Simulation summary

We ran PBEsol+D3(BJ) on PbCd3Te4 [P-43m, cubic] and found that its atomic volume is 36 A^3/atom.
We ran DFT-PBEsol on Al3In3P2Sb3As [P1, triclinic] and found that its atomic volume is 27 A^3/atom.